Calculated properties

Ga2Al2As3Sb (C2) / r²SCAN+rVV10 / average volume per atom: 24.1 A^3/atom